First-principles data

formula; symmetry; case; functional; result
Ta2MnOs; P4/mmm; -; PBEsol+DMFT; "largest lasting moment of a d shell in the paramagnet 0.495 μB; largest instantaneous moment of a d shell 1.825 μB; mass enhancement of the quasiparticles 1.367"
(10-10)-oriented TaFeB surface; P-62m; 15.3 Å film; PBEsol+DMFT; "largest lasting moment of a d shell in the paramagnet 0.519 μB; largest instantaneous moment of a d shell 1.894 μB; mass enhancement of the quasiparticles 1.448"
La2IrRhAu; Pm; -; PBEsol+DMFT; "largest lasting moment of a d shell in the paramagnet 0.055 μB; largest instantaneous moment of a d shell 1.197 μB; mass enhancement of the quasiparticles 1.028"
CrCo5As; P4/mmm; neutral As antisite on the Co site (12-fold site), 28-atom cell; PBEsol+DMFT; "largest lasting moment of a d shell in the paramagnet 0.360 μB; largest instantaneous moment of a d shell 2.050 μB"
Ti6CN2O3; P-1; -; PBEsol+DMFT; "largest lasting moment of a d shell in the paramagnet 0.129 μB; largest instantaneous moment of a d shell 1.484 μB"
Sr5Cu2O8; I4/mmm; neutral vacancy on the O sublattice, 45-atom cell; PBEsol+DMFT; "largest lasting moment of a d shell in the paramagnet 0.781 μB; largest instantaneous moment of a d shell 0.932 μB"
LaCr4Se8; R-3m; neutral H interstitial defect, 26-atom cell; PBEsol+DMFT; "largest lasting moment of a d shell in the paramagnet 3.128 μB; largest instantaneous moment of a d shell 3.361 μB"
α-V2O5; Pmmn; P dopant on an O site (2-fold site), 1 in 20; PBEsol+DMFT; "largest lasting moment of a d shell in the paramagnet 0.233 μB; largest instantaneous moment of a d shell 1.516 μB"
RbIrTe2; R-3m; Ru dopant on an Ir site, 1 in 7; PBEsol+DMFT; "largest lasting moment of a d shell in the paramagnet 0.141 μB; largest instantaneous moment of a d shell 1.272 μB"
Mg25Mn2Se27; R3m; far pair; PBEsol+DMFT; "largest lasting moment of a d shell in the paramagnet 4.837 μB; largest instantaneous moment of a d shell 4.854 μB"
MnFe2Pt8; C2/m; -; PBEsol+DMFT; "largest lasting moment of a d shell in the paramagnet 3.936 μB; largest instantaneous moment of a d shell 4.043 μB"
CrB-type MnB; -; C dopant on a B site, 12.5% C; PBEsol+DMFT; "largest lasting moment of a d shell in the paramagnet 1.167 μB; largest instantaneous moment of a d shell 2.191 μB"
(010)-oriented Co3Si surface; Cmcm; 7.3 Å film; PBEsol+DMFT; "largest lasting moment of a d shell in the paramagnet 1.679 μB; largest instantaneous moment of a d shell 1.877 μB"
Ti2AgAl3; R-3m; -; PBEsol+DMFT; "largest lasting moment of a d shell in the paramagnet 0.412 μB; largest instantaneous moment of a d shell 1.698 μB"
TiTaCN; R3m; -; PBEsol+DMFT; "largest lasting moment of a d shell in the paramagnet 0.062 μB; largest instantaneous moment of a d shell 1.503 μB; mass enhancement of the quasiparticles 1.079"
Ti2CoCu2; I4/mmm; -; PBEsol+DMFT; "largest lasting moment of a d shell in the paramagnet 0.518 μB; largest instantaneous moment of a d shell 1.650 μB; mass enhancement of the quasiparticles 1.424"
MnCoGe; P-62m; (10-10) surface, 5.3 Å film; PBEsol+DMFT; "largest lasting moment of a d shell in the paramagnet 3.524 μB; largest instantaneous moment of a d shell 3.666 μB"
AgCrTiS4; P2/m; Cd dopant on an Ag site (site 1 of 2), 1 in 4; PBEsol+DMFT; "largest lasting moment of a d shell in the paramagnet 2.903 μB; largest instantaneous moment of a d shell 3.171 μB"
MoAl5; R-3c; Fe dopant on an Al site (next to 9 Al and 3 Mo), 3.33% Fe; PBEsol+DMFT; "largest lasting moment of a d shell in the paramagnet 1.936 μB; largest instantaneous moment of a d shell 2.318 μB"
LiTl2TiCl6; -; slab cut parallel to the (10-10) plane, about 12 Å thick (on the ordered crystal's own axes), with F for the outermost Cl; PBEsol+DMFT; "largest lasting moment of a d shell in the paramagnet 0.991 μB; largest instantaneous moment of a d shell 1.364 μB"
Pd9Ag2Sn; P4/mmm; neutral He interstitial defect, 24-atom cell; PBEsol+DMFT; "largest lasting moment of a d shell in the paramagnet 0.079 μB; largest instantaneous moment of a d shell 0.673 μB"
Co4Pt; I4/m; (110) surface, 8.0 Å film; PBEsol+DMFT; "largest lasting moment of a d shell in the paramagnet 1.665 μB; largest instantaneous moment of a d shell 1.904 μB; mass enhancement of the quasiparticles 3.839"
CoNi; Pmmn; -; PBEsol+DMFT; "largest lasting moment of a d shell in the paramagnet 1.119 μB; largest instantaneous moment of a d shell 1.700 μB"